HSEsol gives BaGa4(100) [I4/mmm] (13.6-Å-thick slab) (remark: doubtful) a density of states within about 0.2 eV of the Fermi energy of 0.371 states/eV per atom.

optB88-vdW gives silicon incorporated on the gallium sublattice (next to 4 N) in Ga3AlN3As [Cm] (with 16.7% silicon) a density of states within about 0.4 eV of the Fermi energy of 0.087 states/eV per atom.

HSE06 hybrid DFT predicts that molybdenum incorporated on the titanium sublattice in Hf2TiInN [P4/mmm] (on 1 of 6 sublattice sites) has a calculated HOMO-LUMO energy gap ΔE_HL of 0.000 eV.

r2SCAN+D3(BJ) predicts that antimony incorporated on the selenium sublattice (site 4 of 5) in HfPt3Se5Te3 [P3m1] (on 1 of 15 sublattice sites) has a density of states within about 0.4 eV of the Fermi energy of 0.266 states/eV per atom.

HISS gives iron incorporated on the ruthenium sublattice in RuAgF6 [P-31c] (on 1 of 6 sublattice sites) a calculated HOMO-LUMO energy gap ΔE_HL of 0.909 eV, a net magnetic moment of the simulation cell (spin only) of 18 Bohr magnetons and a maximum local spin moment of 3.536 Bohr magnetons.

r2SCAN meta-GGA predicts that arsenic incorporated on the tellurium sublattice (site 3 of 3) in HfSnS2Te2 [Cm] (on 1 of 12 sublattice sites) has an a of 13.85 angstrom, a cell length b of 7.455 angstrom, a c-axis length of 8.013 angstrom, an average nearest-neighbor distance at the 3-coordinate dopant site of 2.718 angstrom and a change in cell volume per atom of -0.085 %.

HSE06 hybrid DFT gives Cu2CdSiS3Se(010) [Cm] (3.9-Å-thick slab) an EA of 3.50 eV.

r2SCAN+SOC gives a neutral Zn-on-Ir antisite in Ir2AuZn3 [Cmmm] (24-atom cell) a density of states within about 0.4 eV of the Fermi energy of 0.267 states/eV per atom.

BEEF-vdW gives Cs2IrClBr5(100) [I4mm] (11.0-Å-thick slab) a density of states within about 0.2 eV of the Fermi energy of 0.830 states/eV per atom, a spin polarisation near the Fermi level of -86.55 % and a maximum local spin moment of 0.637 Bohr magnetons.

PBEsol+DMFT gives copper incorporated on the rhodium sublattice in MnRhP [P31m] (on 1 of 9 sublattice sites) a highest long-lived on-site d-electron moment in the paramagnetic (PM) phase of 3.077 Bohr magnetons and a largest instantaneous d-shell moment m_inst of 3.330 Bohr magnetons.

HSE06 hybrid DFT gives Ag2Zn2TeO6(010) [C2/m] (4.6-Å-thick slab) a calculated E_g of 2.60 eV.

MACE-MPA-0+D3(BJ) (machine-learned potential) gives Hf2SSe3 [P21/m] a polycrystalline shear modulus in the Voigt-Reuss-Hill approximation of 26.48 GPa, a VRH Young's modulus of 63.46 GPa and a ν_VRH of 0.198.